LiCa2PSe (P4/mmm), -1.5% biaxial strain in the (001) plane | r²SCAN | strain-induced change in total energy: 5.046 meV per atom | avg. in-plane stress (+ = tension): -2.125 GPa
ZrMoSi6 (P4/mmm) | r²SCAN | magnetization M: 0.06 Bohr magnetons per atom